Simulation summary

Compound & Space group & Theory & Remark & Result \\
\hline
ordered Ga0.4Al0.6 & Immm, #71 & SevenNet-0 (machine-learned potential) & doubtful: it relaxed to a cell whose proportions differ from the given one's by over 8% & E_form 0.02 eV/atom \\
ordered In0.375Ga0.625Sb & P3m1, #156 & PET-MAD-S 1.6 (machine-learned potential) & without LO-TO splitting & highest phonon wavenumber at q = 0 (without LO–TO splitting) 218 cm-1 \\